DFT results

Ti₃Co₂₀B₆ (space group Fm-3m, no. 225) | r2SCAN | computed band gap 0.00 eV